Computed values

Formula & Symmetry & Functional & Remark & Result \\
\hline
TaZn$_{2}$Si & P4/mmm & r2SCAN+D3(BJ)-ATM & - & volume 14.3 Å³/atom \\
IrAg$_{2}$Co$_{3}$ & P2/m & DFT (PBEsol) & without LO-TO splitting & highest zone-center phonon 255 cm-1 \\